First-principles data

compound & symmetry & system & method & remark & energy of substitution [eV] \\
\hline
cristobalite-like BPO$_{4}$ & - & As-for-P substitution, 1 in 5 & PW91 & doubtful: it includes the strain energy of another functional's geometry & 4.3 \\
GeSi$_{2}$O$_{6}$ & C2 & Bi-for-Ge substitution, 1 in 4 & r2SCAN & doubtful: it includes the strain energy of another functional's geometry & 4.0 \\
Cd$_{4}$S$_{3}$Se & R$\bar{3}$m & As-for-S substitution (site 2 of 2), 1 in 12 & PBE & doubtful: it includes the strain energy of another functional's geometry & 2.0 \\
HgZnS$_{2}$ & P6$_{3}$mc & Cl-for-S substitution (next to 1 Hg and 3 Zn), 1 in 16 & LDA & doubtful: it includes the strain energy of another functional's geometry & 0.7 \\
TiZrN2 & R-3m & P substituting for N, 1 in 14 & PBE & - & 3.1 \\
In$_{2}$AlAs$_{3}$ & Cm & Pb-for-Al substitution, 1 in 5 & TPSS & doubtful: it includes the strain energy of another functional's geometry & 1.6 \\
SrHfO3 & Pnma & Ta substituting for Hf, 1 in 8 & PET-OMat-S (machine-learned potential) & - & 2.3 \\
InGa5N6 & P3m1 & Hg substituting for Ga (site 1 of 5), 1 in 15 & PBEsol & - & 4.5 \\
NiAs-type ZrTe & - & Cl-for-Te substitution, 1 in 18 & PBE & - & 0.7 \\
Cd2HgSeTe2 & P3m1 & Br substituting for Se, 1 in 4 & PBEsol & - & 0.3 \\
GaAl3N4 & P-43m & C substituting for N, 1 in 16 & MACE-MPA-0 (machine-learned potential) & - & 3.4 \\
Ge5Si9 & R3m & As substituting for Ge (site 1 of 5), 1 in 15 & PBEsol & - & 0.6 \\
Ge3Si3N8 & C2 & Al substituting for Ge (site 1 of 2), 1 in 6 & PET-OMat-S (machine-learned potential) & - & -1.7 \\
InCu7O4 & C2/m & F substituting for O (4-fold site), 1 in 12 & r2SCAN & - & -0.2 \\
CdHgSSe & P3m1 & Sb-for-Se substitution, 1 in 9 & PBE+D3(BJ) & doubtful: it includes the strain energy of another functional's geometry & 2.0 \\
Sn$_{2}$Si$_{5}$Ge$_{7}$ & Cm & In-for-Si substitution (site 3 of 3), 1 in 10 & LDA & doubtful: it includes the strain energy of another functional's geometry & 0.4 \\
SnSiGe$_{2}$ & P$\bar{4}$m2 & As-for-Ge substitution, 1 in 16 & AM05 & doubtful: it includes the strain energy of another functional's geometry & 0.3 \\
Ga$_{4}$Sb$_{3}$Bi & P$\bar{4}$m2 & Si-for-Ga substitution (next to 2 Bi and 2 Sb), 1 in 16 & PET-OMat-S (machine-learned potential) & - & 0.9 \\
Zr6CN3 & R3 & S substituting for N (site 3 of 3), 1 in 9 & RPBE & doubtful: it includes the strain energy of another functional's geometry & 0.7 \\
W$_{3}$MoO$_{12}$ & P4 & vanadium-for-W substitution (site 1 of 3), 1 in 6 & PBEsol & doubtful & 2.0 \\
In6P5As & P3m1 & Se substituting for P (site 5 of 5), 1 in 15 & PBE & - & 0.1 \\
GeSi$_{4}$C$_{4}$Sn & P3m1 & B-for-C substitution (site 1 of 4), 1 in 12 & PBE & - & -0.2 \\
ZnO & - & F-for-O substitution, 1 in 18 & SevenNet-0 (machine-learned potential) & - & -0.1 \\
InGa3Se4 & P3m1 & Cl substituting for Se (site 3 of 4), 1 in 16 & PBE+D3 & doubtful: it includes the strain energy of another functional's geometry & 0.6 \\